DFT results

| compound | symmetry | case | method | remark | result |
|---|---|---|---|---|---|
| diamond cubic Si | Fd3̄m | defect pair of substitutional In and the Na interstitial, in its lowest form at each charge | DFT-r2SCAN | - | P_min (q = 0), lowest principal value of the elastic dipole tensor P_ij (P > 0 for expansion) 14.2 eV; middle principal value of the elastic dipole tensor P_ij at q = 0 (positive = expands the crystal) 14.2 eV; highest principal component of the elastic dipole tensor, P_max (charge state 0, positive for expansion of the host) 16.6 eV |
| wurtzite AlN | - | defect pair of an O-on-N substitution and an Al vacancy, in its lowest form at each charge | DD-r2SCAN | not checked against measurements | lowest principal value of the force dipole tensor at defect charge q = -2, Fermi level at the top of the valence band (positive when it dilates the crystal) -10.4 eV; P_2 (principal elastic dipole components ordered P_1 ≤ P_2 ≤ P_3, positive = expansive), q = -2, E_F = E_VBM 13.1 eV; largest principal elastic dipole component, q = -2, Fermi level referenced to and set at the VBM (positive sign for lattice dilation) 14.9 eV |
| monoclinic O₂Zr | - | Fe-on-Zr substitution, in its lowest form at each charge | DFT-HSE06 | the supercell may bias an open shell's anisotropy; not checked against measurements | lowest principal value of the force dipole tensor at defect charge q = -2, Fermi level at the top of the valence band (positive when it dilates the crystal) -2.2 eV; P_2 (principal elastic dipole components ordered P_1 ≤ P_2 ≤ P_3, positive = expansive), q = -2, E_F = E_VBM 0.1 eV; largest principal elastic dipole component, q = -2, Fermi level referenced to and set at the VBM (positive sign for lattice dilation) 7.7 eV |
| cubic In₂O₃ | - | defect pair of a Cl-on-O substitution and an O vacancy, in the lowest form on its migration path | DFT-HSE06 | a rival form or path lies close; not checked against measurements | lowest principal value of the force dipole tensor at defect charge q = +3, Fermi level at the top of the valence band (positive when it dilates the crystal) 10.6 eV; P_2 (principal elastic dipole components ordered P_1 ≤ P_2 ≤ P_3, positive = expansive), q = +3, E_F = E_VBM 17.5 eV; largest principal elastic dipole component, q = +3, Fermi level referenced to and set at the VBM (positive sign for lattice dilation) 21.4 eV |
| GaInO₄Zn | P2/m | defect pair of an Al-on-Zn substitution and a Li-on-Zn substitution, with its cations ordered, in its lowest form at each charge | HSEsol | not checked against measurements | P_min (q = 0), lowest principal value of the elastic dipole tensor P_ij (P > 0 for expansion) -10.1 eV; middle principal value of the elastic dipole tensor P_ij at q = 0 (positive = expands the crystal) -8.6 eV; highest principal component of the elastic dipole tensor, P_max (charge state 0, positive for expansion of the host) -7.6 eV |
| 4H-CSi | - | Co interstitial, in the lowest form on its migration path | DFT-HSE06 | the supercell may bias an open shell's anisotropy; not checked against measurements | P_min (q = 0), lowest principal value of the elastic dipole tensor P_ij (P > 0 for expansion) 11.8 eV; middle principal value of the elastic dipole tensor P_ij at q = 0 (positive = expands the crystal) 12.3 eV; highest principal component of the elastic dipole tensor, P_max (charge state 0, positive for expansion of the host) 13.6 eV |
| θ-Al₂O₃ | C2/m | defect pair of a F-on-O substitution and an Al vacancy, in its lowest form at each charge | DFT-HSE06 | the supercell may bias an open shell's anisotropy; not checked against measurements | P_min (q = 0), lowest principal value of the elastic dipole tensor P_ij (P > 0 for expansion) -10.8 eV; middle principal value of the elastic dipole tensor P_ij at q = 0 (positive = expands the crystal) 1.0 eV; highest principal component of the elastic dipole tensor, P_max (charge state 0, positive for expansion of the host) 4.8 eV |
| m-HfO₂ | - | defect pair of a C-on-O substitution and a Ti-on-Hf substitution, in its lowest form at each charge | DFT-HSE06 | not checked against measurements | lowest principal value of the force dipole tensor at defect charge q = +4, Fermi level at the top of the valence band (positive when it dilates the crystal) -2.6 eV; P_2 (principal elastic dipole components ordered P_1 ≤ P_2 ≤ P_3, positive = expansive), q = +4, E_F = E_VBM 5.3 eV; largest principal elastic dipole component, q = +4, Fermi level referenced to and set at the VBM (positive sign for lattice dilation) 12.2 eV |
| beta-Ga₂O₃ | - | defect pair of a Li-on-Ga substitution and an O vacancy, in its lowest form at each charge | DFT-HSE06 | the supercell may bias an open shell's anisotropy; not checked against measurements | lowest principal value of the force dipole tensor at defect charge q = +1, Fermi level at the top of the valence band (positive when it dilates the crystal) 1.8 eV; P_2 (principal elastic dipole components ordered P_1 ≤ P_2 ≤ P_3, positive = expansive), q = +1, E_F = E_VBM 3.1 eV; largest principal elastic dipole component, q = +1, Fermi level referenced to and set at the VBM (positive sign for lattice dilation) 6.6 eV |
| wurtzite GaN | P63mc | F on N's site next to F on N's site, in its lowest form at each charge | DD-r2SCAN | not checked against measurements | P_min (q = 0), lowest principal value of the elastic dipole tensor P_ij (P > 0 for expansion) 1.1 eV; middle principal value of the elastic dipole tensor P_ij at q = 0 (positive = expands the crystal) 13.1 eV; highest principal component of the elastic dipole tensor, P_max (charge state 0, positive for expansion of the host) 20.4 eV |
| alpha-quartz O₂Si | P3₂21 | defect pair of a B-on-Si substitution and a F-on-O substitution, in its lowest form at each charge | DFT-r2SCAN | not checked against measurements | P_min (q = 0), lowest principal value of the elastic dipole tensor P_ij (P > 0 for expansion) -4.0 eV; middle principal value of the elastic dipole tensor P_ij at q = 0 (positive = expands the crystal) -2.7 eV; highest principal component of the elastic dipole tensor, P_max (charge state 0, positive for expansion of the host) 2.4 eV |
| beta-Si3N4 | P63/m | B on Si's site next to a vacancy of N, in its lowest form at each charge | DFT-r2SCAN | not checked against measurements | lowest principal value of the force dipole tensor at defect charge q = +2, Fermi level at the top of the valence band (positive when it dilates the crystal) -15.2 eV; P_2 (principal elastic dipole components ordered P_1 ≤ P_2 ≤ P_3, positive = expansive), q = +2, E_F = E_VBM 2.8 eV; largest principal elastic dipole component, q = +2, Fermi level referenced to and set at the VBM (positive sign for lattice dilation) 10.2 eV |